Task: estimate the r²SCAN+U result for monoclinic Mg₂CrNb₂O₈ (C2/c).
Answer: band-gap shift per unit pressure -62.1 meV/GPa, theoretical band gap volume deformation potential 8.01 eV, theoretical direct band gap deformation potential ∂Eg,dir/∂ln V 7.70 eV, volume dependence of the magnetic moment, ∂ln m/∂ln V 0.28 and bulk modulus under hydrostatic loading 129 GPa

Task: estimate the r²SCAN+U result for monoclinic ZnNiF₅ (C2/c).
Answer: theoretical direct band gap deformation potential ∂Eg,dir/∂ln V -0.86 eV, volume dependence of the magnetic moment, ∂ln m/∂ln V 0.60 and bulk modulus under hydrostatic loading 78.9 GPa

Q: What does DFT-r2SCAN give for monoclinic La₆RuPt₂ (P2₁/c)?
A: The Fermi-level density of states is 1.00 per eV per atom.

Task: estimate the r²SCAN+rVV10 result for rhombohedral Ag₂OsBr₆ (R3̄).
Answer: electric field gradient (EFG) Vzz at silver nuclei 3.14 ×10²¹ V/m², asymmetry parameter η of the Ag EFG tensor 0.22, electric field gradient (EFG) Vzz at bromine nuclei 30.5 ×10²¹ V/m², asymmetry parameter η of the Br EFG tensor 0.33, abs(CQ) for Br 227 MHz and maximum bromine nuclear quadrupole resonance (NQR) frequency 116 MHz

Q: What does r²SCAN+U shifted to the HSE06 gap give for orthorhombic FePO₄ (C222₁)?
A: The direct-transition absorption onset at α = 1 × 10⁴ cm⁻¹ is 4.31 eV, the theoretical offset of the absorption onset above the band gap is 0.01 eV, the direct-transition absorption onset at α = 10 × 10⁴ cm⁻¹ is 4.48 eV, the α_dir(589 nm) is 0.00 per μm and the ideal solar cell efficiency for a 0.5 μm thick absorber with direct absorption only is 0.0 %.

Task: estimate the DFT-HSE06 result for layered LiFe(SO₄)(OH).
Answer: theoretical energy band gap 4.18 eV

Task: estimate the DFT-r2SCAN result for Sc2MnFeGe2C (Cm).
Answer: electric field gradient (EFG) Vzz at manganese nuclei -5.23 ×10²¹ V/m², asymmetry parameter η of the Mn EFG tensor 0.28, abs(CQ) for Mn 41.8 MHz, maximum manganese nuclear quadrupole resonance (NQR) frequency 12.3 MHz, electric field gradient (EFG) Vzz at iron nuclei -5.99 ×10²¹ V/m² and asymmetry parameter η of the Fe EFG tensor 0.25

Q: What does DFT-r2SCAN give for Ni2RhSb6 (P-31m)?
A: The unscreened plasma frequency is 3.29 eV, the RMS Fermi velocity is 5.56 ×10⁵ m/s, the electrical resistivity times electron MFP is 27.1 ×10⁻¹⁶ Ω m², the smallest intraband plasma frequency is 2.72 eV, the Drude plasma energy (maximum over directions) is 4.21 eV and the electrical resistivity times electron mean free path (ρ·λ) for transport along the best axis is 18.2 ×10⁻¹⁶ Ω m².

Task: estimate the DFT-r2SCAN result for monoclinic Ti₄Zn₅Ga₂ (P2/m).
Answer: unscreened plasma frequency 2.70 eV, RMS Fermi velocity 3.00 ×10⁵ m/s, electrical resistivity times electron MFP 21.6 ×10⁻¹⁶ Ω m², smallest intraband plasma frequency 2.30 eV, Drude plasma energy (maximum over directions) 3.09 eV and electrical resistivity times electron mean free path (ρ·λ) for transport along the best axis 17.3 ×10⁻¹⁶ Ω m²

Q: What does r²SCAN+U+rVV10 give for rhombohedral KTl₂VCl₆ (R3̄)?
A: The K 3p orbital occupancy per atom is 6.0, the VBM-referenced center of mass of the occupied K 3p partial DOS is -12.22 eV, the Tl 6s orbital occupancy per atom is 1.9, the VBM-referenced center of mass of the occupied Tl 6s partial DOS is -3.42 eV, the Tl 6p orbital occupancy per atom is 0.7 and the V 3d orbital occupancy per atom is 3.4.

Q: What does DFT-r2SCAN give for tetragonal CaY₃Se₄ (I4/mmm)?
A: The absorption cross section per particle volume (C_abs/V) for a small sphere immersed in water, 400 to 700 nm is 41 μm²/μm³ and the absorption cross section per particle volume (C_abs/V) for a small sphere immersed in water, 700 to 1350 nm is 11 μm²/μm³.

Task: estimate the r²SCAN+rVV10 result for GaTeSe2 (P1).
Answer: Ga 4s orbital occupancy per atom 1.1, VBM-referenced center of mass of the occupied Ga 4s partial DOS -7.16 eV, Ga 4p orbital occupancy per atom 1.8, Te 5s orbital occupancy per atom 1.9, VBM-referenced center of mass of the occupied Te 5s partial DOS -10.76 eV and Te 5p orbital occupancy per atom 3.8